Simulation summary

Q: What does r²SCAN give for the junction of (111)-oriented fcc iridium with (001)-oriented B20-phase CoSi (lower crystal first, 15:5 ratio of surface cells, max. strain 1%, 3° between close-packed directions of adjacent crystals) (remark: an idealized interface)?
A: The interlayer spacing between the lower Ir and the upper CoSi is 2.35 angstrom, the smallest Ir–Si spacing between the lower Ir and the upper CoSi is 2.29 angstrom and the smallest Ir–Co spacing between the lower Ir and the upper CoSi is 2.34 angstrom.

Q: What does r²SCAN+rVV10 give for one Xe atom in hydrogenated a-SiC containing 42 atom % H (Si40C44H60 supercell) (most stable site in a single supercell, center 2.51 Å from the nearest unperturbed host atom, shortest guest–host distance d(Xe–H) = 2.63 Å, static) (remark: the glass is a bond-switching model)?
A: The rigid-host harmonic ω_max of the guest is 100 cm⁻¹, the 2nd highest harmonic vibrational wavenumber of the guest in the rigid glass is 60 cm⁻¹ and the 3rd highest harmonic frequency of the guest (host atoms fixed) is 30 cm⁻¹.

Q: What does GGA-PBEsol give for rock-salt lanthanum monosulfide (Fm-3m) (at the r2SCAN equilibrium geometry) (remark: without dispersion, so weakly bound layers or chains may lie too far apart)?
A: The product of bulk resistivity and electron mean free path, ρ₀λ, for constant mean free path is 11.4 ×10⁻¹⁶ Ω m².

Q: What does r²SCAN give for Sc on Mo's site in Mo (Im-3m) (remark: the same calculation in PBEsol missed its lab check)?
A: The relaxation volume ΔV_rel is 2.9 Å3, the slope of the defect formation energy versus biaxial strain in the (110) plane (tensile positive) is -55 meV/% and the strain derivative of the defect formation energy under uniaxial tension along [100] is -25 meV/%.

Task: estimate the HSE06 + transition-state theory with r²SCAN prefactors result for single hydrogen atom at an oxygen vacancy site in amorphous In-Ga-Zn oxide, cation ratio In:Ga:Zn = 4:1:1 (avg. over sites) (remark: a learned potential made the glass; not checked against measurements; in r2SCAN it would probably ionise first at some sites).
Answer: log10 hopping rate [s⁻¹], easiest (lowest-Ea) H hop among metals, charge +1, 100 °C -8.0, log10 hopping rate [s⁻¹], easiest (lowest-Ea) H hop among metals, charge +1, 250 °C -1.8 and log10 hopping rate [s⁻¹], easiest (lowest-Ea) H hop among metals, charge +1, 400 °C 1.6

Q: What does RPBE//r²SCAN+rVV10 give for the etch reaction CdF2(s) + 2 CH4(g) → Cd(CH3)2(g) + 2 HF(g) of CdF2 bulk (Fm-3m) (remark: only r2SCAN+rVV10 has a lab check's verdict)?
A: The net reaction energy per atom removed is 2.95 eV.

Task: estimate the CCSD(T)//ωB97X-D3(BJ) result for gas-phase negative ion formation via e⁻ + LaCl2Br → LaCl2⁻ + Br (remark: not checked against measurements).
Answer: thermochemical threshold at 0 K 3.19 eV

Q: What does harmonic transition-state theory on RPBE//rev-vdW-DF2 give for H transfer from adsorbed cyclo[CH2CH2CH2CH2CH2] to the Si-terminated RhSi(011) surface (MnP type, indexed with b < a < c) to form adsorbed cyclo[CH2CH2CH2CH2CH]?
A: The log10(k_rev/s⁻¹) at 300 °C, per site at unit coverages is 1.8 and the log10 of the reactive uptake coefficient per gas-surface collision at T = 300 °C is -16.3.

Q: What does HSE06 on r²SCAN geometries give for an O atom (bonded to 3 In; 3.59 Å from the defect) at an O vacancy (charge 0; the missing O was bonded to 3 In; nearest metals In at 1.7 Å, In at 2.1 Å, In at 2.1 Å, In at 3.1 Å and In at 3.6 Å) in a-In–Ga–Zn–O with cation ratio In:Ga:Zn = 10:1:1 (remark: such values missed their lab check; a learned potential made the glass)?
A: The NQCC C_Q for ¹⁷O is 3.98 MHz.

Task: estimate the scalar-relativistic r²SCAN result for a pair of neutral Cu and Sr atoms in vacuum (Φ = V/VC, with VC the bare-nucleus Coulomb repulsion, lowest electronic state found) (remark: not checked against measurements).
Answer: screening function at an interatomic distance of 0.6 Å 0.0376, screening function at an interatomic distance of 0.7 Å 0.0243, screening function at an interatomic distance of 0.8 Å 0.0157, screening function at an interatomic distance of 0.9 Å 0.0104, screening function at an interatomic distance of 1 Å 0.00715 and screening function at an interatomic distance of 1.1 Å 0.00496

Q: What does r²SCAN-D4//ωB97X-D3(BJ) give for the gas-phase electron-impact dissociative ionization e + SiHCl → SiCl⁺ + H + 2e (remark: not checked against measurements)?
A: The thermochemical threshold at 0 K is 10.44 eV.

Task: estimate the r²SCAN result for an O atom (bonded to 1 In and 2 Ga; 3.87 Å from the defect) at an O vacancy holding one H (charge +1; as H on metal; the missing O was bonded to 1 In and 2 Ga; nearest metals Ga at 1.8 Å, Ga at 2.0 Å, In at 2.5 Å, In at 3.2 Å and Zn at 3.2 Å) in melt-quenched amorphous InGaZnO4 (quench rate 270 K/ps) (remark: not checked against measurements; a learned potential made the glass; includes a lasting rearrangement of the glass; without the cell's charged background, about 0.2 eV higher per unit of positive charge; with the core hole its sign may differ).
Answer: initial-state O 1s binding energy relative to the average for oxygen in the defect-free film 0.15 eV and O 1s binding energy shift without final-state effects, relative to the same atom in the absence of the defect -0.31 eV

Q: What does r²SCAN+rVV10 give for the reaction O-H* + TiI4 → O-TiI3* + HI (first ligand exchange) on α-cristobalite SiO2(101) with 4.9 single silanols per nm² (1.63 nm² cell)?
A: The vacuum-referenced highest occupied level of the unreacted slab is -8.31 eV, the position of the initial slab's lowest empty electronic state relative to E_vac is -1.60 eV, the vacuum-aligned highest occupied eigenvalue of the slab in the final state without any gas-phase product is -7.03 eV and the slab LUMO energy relative to vacuum after the reaction step (any gaseous product removed) is -4.32 eV.

Task: estimate the r²SCAN result for a Zn atom (bonded to 5 O; 3.94 Å from the defect) at an O vacancy holding two H (charge +2; as one H on metal and a hydroxyl; the missing O was bonded to 2 In, 1 Ga and 1 Zn; nearest metals Ga at 1.7 Å, In at 2.2 Å, Zn at 2.6 Å, In at 2.7 Å and Ga at 3.7 Å) in a-In–Ga–Zn–O with cation ratio In:Ga:Zn = 1:3:2 (remark: such values missed their lab check; a learned potential made the glass).
Answer: nuclear quadrupole coupling constant C_Q of ⁶⁷Zn 10.3 MHz and quadrupolar asymmetry parameter ηQ 0.69

Task: estimate the HSE result for Zn-site Pt in zinc oxide (charge +1, spin 1/2, about Cs symmetry, nucleus: O with 4 Zn at 1.97 to 1.98 Å, 5.2 Å from the atom with the most spin, mean of 2 alike) (remark: rough, as it's sensitive to the k-mesh).
Answer: ¹⁷O Fermi contact term -3.85 MHz and ¹⁷O anisotropic HFCC A_aniso (A∥ = A_iso + 2A_aniso) -1.14 MHz

Task: estimate the r²SCAN-D4//ωB97X-D3(BJ) result for gas-phase dissociative attachment (e + GaH2(AsH3) → AsH3 + GaH2⁻) (remark: not checked against measurements).
Answer: thermochemical threshold at 0 K -0.66 eV

Task: estimate the ωB97M-V/C-PCM//B3LYP-D4 result for the aqueous-phase reaction of HF2⁻ and NH4⁺ with the silicon cluster model Si(SiH3)F2-SiH3 that breaks the Si–Si bond (microsolvated by 3 additional H2O, c(preassociated etchant) = 1 mol/L, associative path) (remark: this method missed its lab check).
Answer: Gibbs free energy of the reactant complex relative to the separated reactants at 25 °C 23.2 kJ/mol, Gibbs energy of activation Δ‡G for TS1 measured from the isolated reactants (formation of the Si-F bond, 25 °C) 22.6 kJ/mol, Gibbs free energy of the first intermediate (adduct) relative to the separated reactants at 25 °C 6.0 kJ/mol, Gibbs energy of the 2nd intermediate with respect to the infinitely separated reactants at 25 °C (bond ruptured, new group attached to the centre) 57.5 kJ/mol, relative free energy ΔG of the bond-cleaved intermediate Int3 bearing a new group on the centre at 25 °C (separated reactants taken as zero) 51.8 kJ/mol and free energy of the product complex with respect to the isolated reactants at 25 °C -129.1 kJ/mol

Q: What does r²SCAN+rVV10 give for the etch step (*Ge)2(*SiH)GeF + HF(g) + H2O(g) → (*Ge)(*SiH)GeF2 + *GeH + H2O(g) (HF breaking the Ge-Ge back bond, with H2O as the proton's relay) on Si0.5Ge0.5(100) (2×1) reconstruction with one H on each atom of the dimers (1.22 nm² surface cell) (remark: one random arrangement of the alloy)?
A: The lower bound on the magnitude of the transition-state imaginary frequency is 773 cm⁻¹.

Task: estimate the r²SCAN+SOC + Boltzmann transport with a constant mean free path result for MgHg2 intermetallic (I4/mmm) (at the r2SCAN equilibrium geometry) (remark: not checked against measurements).
Answer: [ρ(B) − ρ(0)]/ρ(0) (orbital, B ⊥ J, mean of three axes, Bλ = 100 T nm) 1.4 %, [ρ(B) − ρ(0)]/ρ(0) (orbital, B ⊥ J, mean of three axes, Bλ = 1000 T nm) 40 %, orbital magnetoresistance with field parallel to current (average of three axes, B times mean free path = 100 T nm) 0.68 % and orbital magnetoresistance with field parallel to current (average of three axes, B times mean free path = 1000 T nm) 16 %

Q: What does rev-vdW-DF2 give for Cp adsorbed on Al-terminated Al3Ti(110)?
A: The Bader charge on the adsorbate (net) is -0.75 e, the ΔΦ upon adsorption (1 adsorbate per 1.4 nm²) is -0.07 eV and the top harmonic vibrational frequency of the adsorbed species is 3136 cm⁻¹.

Task: estimate the r²SCAN on r²SCAN+rVV10 geometries result for an F atom (in C4F4; bonded to C; F-C 1.30 Å) of reacted hexafluorobutadiene (split into C4F4 (on O and Zr) and 2 × F (on Zr)) on bare monoclinic ZrO2(-111) (coverage 0.75 per nm²) (remark: other products may be lower).
Answer: net Bader charge of the fluorine atom in the ground state -0.64 e, atoms-in-molecules (AIM) charge on F with the core vacancy present and its charge counted 0.07 e and adsorbate Bader electron gain in the core-hole state (overstates charge transfer) 0.35

Q: What does PBEsol at r²SCAN's lattice give for a complex of Hf-site Al and a H interstitial defect in monoclinic hafnium oxide (P2_1/c) (charge -2, C1 symmetry, local vibrational mode: the 3rd highest of 3)?
A: The harmonic frequency is 970 cm⁻¹.

Q: What does r²SCAN-D4//ωB97X-D3(BJ) give for the gas-phase ion-pair formation e⁻ + SrCp → Sr⁺ + Cp⁻ + e⁻ (remark: not checked against measurements)?
A: The thermochemical threshold at 0 K is 6.94 eV.

Task: estimate the HSE06 ΔSCF result for an O atom (bonded to 2 Si at 1.60 to 1.73 Å with an angle of 159°; 3.3 Å from the defect's centre; at the Si/SiO2 interface at the channel's upper face) at interstitial H (charge -1; 0.4 Å into the Si from the Si/SiO2 interface at the channel's upper face) in a stack of HfO2 on Si(001) with an interfacial SiO2 layer (remark: atoms' shifts narrowly missed their lab check; one small model of the interface).
Answer: O 1s core-level shift relative to the mean binding energy inside the defect-free amorphous SiO2 on the channel's upper face -2.33 eV

Q: What does HSE06 on r²SCAN+rVV10 geometries give for co-substituted orthorhombic Hf0.5Zr0.5O2 (space group Pbcn, No. 60) with 12.5% Nb occupancy of the cation sites and 6.25% N occupancy of the anion sites (0 GPa, Hf14Zr14Nb4O60N4 quasirandom supercell, single configuration) (remark: not checked against measurements)?
A: The calculated VBM–CBM gap (counting any defect levels) is 4.45 eV.

Task: estimate the PBEsol + Boltzmann transport with a constant relaxation time result for CaCu4Al8 intermetallic (I4/mmm) (at the r2SCAN equilibrium geometry) (remark: the same calculation in r2SCAN missed its lab check on Hall coefficients for a constant mean free path).
Answer: ordinary Hall coefficient R0 at 295 K in a weak field parallel to a (negative for electron-like carriers) 6.12 ×10⁻¹⁰ m³/C, ordinary Hall resistivity per unit field ρH/B at 295 K for weak B along c (negative for electron-like conduction) 1.32 ×10⁻¹⁰ m³/C and 295 K ordinary Hall coeff. (low field, avg. over directions, − for electrons, + for holes) 4.52 ×10⁻¹⁰ m³/C

Task: estimate the HISS result for V_O with 2 N substituting for 2 adjacent O, near the amorphous SiO2/amorphous InGaZnO4 interface (0.8 Å into the a-InGaZnO4 from interface 1) (remark: one site in one model; shallow levels aren't counted; includes a wider rearrangement of the stack).
Answer: thermodynamically stable charge state with EF at the valence band maximum of amorphous InGaZnO4 4 e and q(EF = E_CBM), a-InGaZnO4 0.00 e

Task: estimate the a collision-limit estimate on CCSD(T)//PBE0-D3(BJ) result for the gas-phase reaction Ga(NMe2)(OiPr)2 → Ga(OiPr)2 + NMe2 (remark: not checked against measurements).
Answer: log10 k∞ (s⁻¹), upper bound, 200 °C -15.8, log10 k∞ (s⁻¹), upper bound, 300 °C -9.7 and log10 k∞ (s⁻¹), upper bound, 400 °C -5.4

Q: What does HSE06 + Boltzmann transport with a constant mean free path give for PtCu3 intermetallic (Pm-3m) (at the r2SCAN equilibrium geometry) (remark: not checked against measurements)?
A: The [ρ(B) − ρ(0)]/ρ(0) (orbital, B ⊥ J, mean of three axes, Bλ = 100 T nm) is 0.74 %, the [ρ(B) − ρ(0)]/ρ(0) (orbital, B ⊥ J, mean of three axes, Bλ = 1000 T nm) is 17 %, the orbital magnetoresistance with field parallel to current (average of three axes, B times mean free path = 100 T nm) is 0.14 % and the orbital magnetoresistance with field parallel to current (average of three axes, B times mean free path = 1000 T nm) is 2.6 %.

Task: estimate the HSE06 (partly with r²SCAN force constants) + T-matrix and Boltzmann transport result for O-site S in α-alumina (R-3c) (neutral, defect concentration 1 × 10²⁰ cm⁻³) (remark: the same calculation in r2SCAN missed its lab check).
Answer: average rate of phonon scattering by defects at 2 THz from bond-stiffness changes alone 0.31 ns⁻¹, average rate of phonon scattering by defects at 3 THz from bond-stiffness changes alone 1.7 ns⁻¹, average rate of phonon scattering by defects at 4 THz from bond-stiffness changes alone 6.3 ns⁻¹, average rate of phonon scattering by defects at 6 THz from bond-stiffness changes alone 97 ns⁻¹, average rate of phonon scattering by defects at 8 THz from bond-stiffness changes alone 130 ns⁻¹ and average rate of phonon scattering by defects at 12 THz from bond-stiffness changes alone 170 ns⁻¹

Task: estimate the r²SCAN result for wurtzite AlN containing 16.7 at.% yttrium relative to total cations ((0001) layer, -2% biaxial strain, one quasi-random Al40Y8N48 structure, lowest polarization-inversion path found with no constraint on the path, 48 formula units) (remark: not checked against measurements).
Answer: ferroelectric switching barrier 60.5 meV per formula unit

Task: estimate the PBEsol ΔSCF on r²SCAN+rVV10 geometries result for a surface Si atom (bonded to 3 Co and 2 Si, and to F of the adsorbate; 0.2 Å below the adsorbate-free surface's top heavy atom) beside reacted SF4 (split into FS (on Co and Si) and 3 × F (on Si)) on clean CoSi2(111) with the surface stacking sequence Si/Co/Si (0.91 nm⁻² coverage) (remark: its lab check passed, but had no case like this; other products may be lower).
Answer: BE(Si 2p3/2) relative to the Fermi edge with single-line experimental calibration 100.15 eV and Si 2p3/2 CLS relative to the substrate component 0.58 eV